First-principles data

1. Ru(10-11) with adsorbed CH2CCH2: RPBE//rev-vdW-DF2 (remark: the same calculation in rev-vdW-DF2 missed its lab check on binding energies) harmonic free energy of adsorption at 10 Pa (200 °C) -0.42 eV, harmonic free energy of adsorption at 10 Pa (300 °C) -0.15 eV, harmonic free energy of adsorption at 10 Pa (400 °C) 0.13 eV
2. Ir(211) with adsorbed CH3F: rev-vdW-DF2 (remark: this method missed its lab check on binding energies) harmonic free energy of adsorption at 10 Pa (200 °C) 0.69 eV, harmonic free energy of adsorption at 10 Pa (300 °C) 0.89 eV, harmonic free energy of adsorption at 10 Pa (400 °C) 1.09 eV
3. MoO2Br2* on the Si-terminated hexagonal MoSi2(10-11) surface: r²SCAN+rVV10//rev-vdW-DF2 (remark: the same calculation in rev-vdW-DF2 missed its lab check on binding energies) harmonic free energy of adsorption at 10 Pa (200 °C) -2.43 eV, harmonic free energy of adsorption at 10 Pa (300 °C) -2.13 eV, harmonic free energy of adsorption at 10 Pa (400 °C) -1.84 eV
4. Mo(321) with adsorbed BHF2: RPBE//rev-vdW-DF2 (remark: the same calculation in rev-vdW-DF2 missed its lab check on binding energies) harmonic free energy of adsorption at 10 Pa (200 °C) 0.67 eV, harmonic free energy of adsorption at 10 Pa (300 °C) 0.92 eV, harmonic free energy of adsorption at 10 Pa (400 °C) 1.17 eV
5. SiCl3N(C(CH3)(NCH3))(CH3) adsorbed on Si-terminated IrSi(011) (axes b < a < c): r²SCAN+rVV10//rev-vdW-DF2 (remark: the same calculation in rev-vdW-DF2 missed its lab check on binding energies; a lower, chelated state may have been missed) harmonic free energy of adsorption at 10 Pa (200 °C) -0.14 eV, harmonic free energy of adsorption at 10 Pa (300 °C) 0.17 eV, harmonic free energy of adsorption at 10 Pa (400 °C) 0.49 eV
6. adsorbed H2 on Al/Co-terminated CoAl(110): optB88-vdW//rev-vdW-DF2 (remark: the same calculation in rev-vdW-DF2 missed its lab check on binding energies; some starts fell apart, so it may be short-lived) harmonic free energy of adsorption at 10 Pa (200 °C) 0.63 eV, harmonic free energy of adsorption at 10 Pa (300 °C) 0.76 eV, harmonic free energy of adsorption at 10 Pa (400 °C) 0.89 eV
7. CH3NCH2* on NiSi(010) (Ni/Si termination, cell with b < a < c): r²SCAN+rVV10//rev-vdW-DF2 (remark: the same calculation in rev-vdW-DF2 missed its lab check on binding energies) harmonic free energy of adsorption at 10 Pa (200 °C) -1.42 eV, harmonic free energy of adsorption at 10 Pa (300 °C) -1.14 eV, harmonic free energy of adsorption at 10 Pa (400 °C) -0.87 eV
8. SiH3I on MnP-type RhSi(011), Si-terminated, in the b < a < c axis setting: optB88-vdW//rev-vdW-DF2 (remark: the same calculation in rev-vdW-DF2 missed its lab check on binding energies; a pose with a barely broken bond is lower; some starts fell apart, so it may be short-lived) harmonic free energy of adsorption at 10 Pa (200 °C) 0.52 eV, harmonic free energy of adsorption at 10 Pa (300 °C) 0.78 eV, harmonic free energy of adsorption at 10 Pa (400 °C) 1.04 eV
9. Al(N(CH3)2)2Cl adsorbate on the (110) face of NiAl terminated by aluminum and nickel: optB88-vdW//rev-vdW-DF2 (remark: the same calculation in rev-vdW-DF2 missed its lab check on binding energies) harmonic free energy of adsorption at 10 Pa (200 °C) -1.20 eV, harmonic free energy of adsorption at 10 Pa (300 °C) -0.88 eV, harmonic free energy of adsorption at 10 Pa (400 °C) -0.57 eV
10. AlCpCl2 adsorbed on Al/Sc-terminated Al3Sc(111): rev-vdW-DF2 (remark: this method missed its lab check on binding energies; some starts fell apart, so it may be short-lived) harmonic free energy of adsorption at 10 Pa (200 °C) -0.66 eV, harmonic free energy of adsorption at 10 Pa (300 °C) -0.40 eV, harmonic free energy of adsorption at 10 Pa (400 °C) -0.14 eV
11. W(110) with adsorbed WCl5: RPBE//rev-vdW-DF2 (remark: the same calculation in rev-vdW-DF2 missed its lab check on binding energies; some starts fell apart, so it may be short-lived) harmonic free energy of adsorption at 10 Pa (200 °C) -2.16 eV, harmonic free energy of adsorption at 10 Pa (300 °C) -1.87 eV, harmonic free energy of adsorption at 10 Pa (400 °C) -1.58 eV
12. Cl* on Co/Si-terminated CoSi(100): optB88-vdW//rev-vdW-DF2 (remark: the same calculation in rev-vdW-DF2 missed its lab check on binding energies) harmonic free energy of adsorption at 10 Pa (200 °C) -2.42 eV, harmonic free energy of adsorption at 10 Pa (300 °C) -2.21 eV, harmonic free energy of adsorption at 10 Pa (400 °C) -2.01 eV
13. Al(N(CH3)2)2(CH3O) adsorbed on Al-terminated Al3Ta(110): r²SCAN+rVV10//rev-vdW-DF2 (remark: the same calculation in rev-vdW-DF2 missed its lab check on binding energies) harmonic free energy of adsorption at 10 Pa (200 °C) -1.94 eV, harmonic free energy of adsorption at 10 Pa (300 °C) -1.59 eV, harmonic free energy of adsorption at 10 Pa (400 °C) -1.25 eV
14. cyclo[C(CH3)(SiI3)CHCHCHCH] on Si-terminated PtSi(011) (axes b < a < c): rev-vdW-DF2 (remark: this method missed its lab check on binding energies) harmonic free energy of adsorption at 10 Pa (200 °C) -0.29 eV, harmonic free energy of adsorption at 10 Pa (300 °C) 0.04 eV, harmonic free energy of adsorption at 10 Pa (400 °C) 0.36 eV
15. Al(CH3CH(CH2)CH3)F2* on Al-terminated RuAl(100): RPBE//rev-vdW-DF2 (remark: the same calculation in rev-vdW-DF2 missed its lab check on binding energies) harmonic free energy of adsorption at 10 Pa (200 °C) -0.19 eV, harmonic free energy of adsorption at 10 Pa (300 °C) 0.10 eV, harmonic free energy of adsorption at 10 Pa (400 °C) 0.39 eV
16. cod adsorbed on Al-terminated θ-CuAl2(001), cod: 1,5-cyclooctadiene: optB88-vdW//rev-vdW-DF2 (remark: the same calculation in rev-vdW-DF2 missed its lab check on binding energies) harmonic free energy of adsorption at 10 Pa (200 °C) -0.04 eV, harmonic free energy of adsorption at 10 Pa (300 °C) 0.24 eV, harmonic free energy of adsorption at 10 Pa (400 °C) 0.52 eV
17. SiF4 adsorbed on the Si-terminated NbSi2(10-12) surface: optB88-vdW//rev-vdW-DF2 (remark: the same calculation in rev-vdW-DF2 missed its lab check on binding energies) harmonic free energy of adsorption at 10 Pa (200 °C) 0.77 eV, harmonic free energy of adsorption at 10 Pa (300 °C) 0.98 eV, harmonic free energy of adsorption at 10 Pa (400 °C) 1.19 eV
18. Al(N(CH3)2)2F adsorbed on Al/Rh-terminated RhAl(110): RPBE//rev-vdW-DF2 (remark: the same calculation in rev-vdW-DF2 missed its lab check on binding energies) harmonic free energy of adsorption at 10 Pa (200 °C) 0.36 eV, harmonic free energy of adsorption at 10 Pa (300 °C) 0.68 eV, harmonic free energy of adsorption at 10 Pa (400 °C) 0.99 eV
19. CH3C(CH2)CH3 adsorbed on the Si-terminated Mo5Si3(110) surface: r²SCAN+rVV10//rev-vdW-DF2 (remark: the same calculation in rev-vdW-DF2 missed its lab check on binding energies) harmonic free energy of adsorption at 10 Pa (200 °C) -0.14 eV, harmonic free energy of adsorption at 10 Pa (300 °C) 0.13 eV, harmonic free energy of adsorption at 10 Pa (400 °C) 0.40 eV
20. SiO adsorbed on the Si-terminated CoSi2(111) surface: optB88-vdW//rev-vdW-DF2 (remark: the same calculation in rev-vdW-DF2 missed its lab check on binding energies) harmonic free energy of adsorption at 10 Pa (200 °C) -1.11 eV, harmonic free energy of adsorption at 10 Pa (300 °C) -0.86 eV, harmonic free energy of adsorption at 10 Pa (400 °C) -0.62 eV
21. F_ad on Rh(111): RPBE//rev-vdW-DF2 (remark: the same calculation in rev-vdW-DF2 missed its lab check on binding energies) harmonic free energy of adsorption at 10 Pa (200 °C) -2.25 eV, harmonic free energy of adsorption at 10 Pa (300 °C) -2.04 eV, harmonic free energy of adsorption at 10 Pa (400 °C) -1.84 eV
22. CH3CH2CH3 adsorbed on Co(0001): r²SCAN+rVV10//rev-vdW-DF2 (remark: the same calculation in rev-vdW-DF2 missed its lab check on binding energies) harmonic free energy of adsorption at 10 Pa (200 °C) 0.64 eV, harmonic free energy of adsorption at 10 Pa (300 °C) 0.86 eV, harmonic free energy of adsorption at 10 Pa (400 °C) 1.07 eV
23. CO adsorbed on the Si-terminated TaSi2(10-12) surface: RPBE//rev-vdW-DF2 (remark: the same calculation in rev-vdW-DF2 missed its lab check on binding energies) harmonic free energy of adsorption at 10 Pa (200 °C) 0.11 eV, harmonic free energy of adsorption at 10 Pa (300 °C) 0.34 eV, harmonic free energy of adsorption at 10 Pa (400 °C) 0.57 eV
24. AlH2(Me-amd) adsorbed on Ni(111), Me-amd: N,N'-dimethylacetamidinate: r²SCAN+rVV10//rev-vdW-DF2 (remark: the same calculation in rev-vdW-DF2 missed its lab check on binding energies; some starts fell apart, so it may be short-lived) harmonic free energy of adsorption at 10 Pa (200 °C) -0.87 eV, harmonic free energy of adsorption at 10 Pa (300 °C) -0.55 eV, harmonic free energy of adsorption at 10 Pa (400 °C) -0.24 eV